Calculated properties

formula	system	functional	remark	result
clean Cu(111) surface	reaction [C2H5O]* + Hf(NMe2)4 → NMe2* + [C2H5O]Hf(NMe2)3 (Hf(NMe2)4 = tetrakis(dimethylamido)hafnium) at a full inhibitor layer of ethanol (bound by EtOH → C2H5O* + ½ H2; 4.7 per nm²), 1.48 nm² cell	optB88-vdW//r²SCAN+rVV10	not checked against measurements; from a constrained structure, not a true saddle	E$_{TS}$ − E(separated reactants) -0.29 eV; transition-state energy relative to the adsorbed state 0.53 eV
cyclo[C(CH$_{3}$)(O)CHCHCHCHCH]* on Mo(110)	-	rev-vdW-DF2	this method missed its lab check	formation energy relative to CH$_{4}$(g), H$_{2}$O(g) and H$_{2}$(g) 4.26 eV